Calculated properties

Q: What does GGA-PBEsol give for ScInAl2N4 (scandium indium aluminum nitride) (R-3m)?
A: The orientationally averaged effective hole mass (harmonic average) is 0.699 m_e, the shear modulus (VRH average) is 148.0 GPa, the polycrystalline Young's modulus (Hill) is 363.8 GPa, the single-crystal elastic constant C11 is 443.7 GPa and the single-crystal elastic constant C12 is 129.9 GPa.

Task: estimate the GGA-PBEsol result for A15 V3Ir (under uniaxial strain of -3% in the [001] direction).
Answer: lowest zone-center optical phonon frequency (negative if imaginary) 134.9 1/cm